TASK run on an O vacancy with added NH near the interface of amorphous HfO2 on amorphous In2O3, 2.0 Å into the amorphous HfO2 from interface 1 (remark: one site in one model; a metastable level in HSE06; the passivant doesn't stay bonded at the defect; the defect moves or rebonds away from this site; a nearby site is lower; a lower state of another sort isn't counted; includes a wider rearrangement of the stack; the same calculation in HSE06 missed its lab check) finished: Et − Ev (+6/+5), a-In₂O₃ = 0.08 eV